First-principles data

When Nb-doped MoS₂ (10^19 cm⁻³) grown at 475 °C with an anion share of 0.1 is calculated with HSE06 with charged-cell correction, the acceptor level is 0.167 eV. We ran VASP (PBEsol with hybrid band edges) on GaN, doped with 10^15.8 cm⁻³ Mg, grown at 1250 °C with anion share 0.9 and found that its acceptor level is 0.529 eV.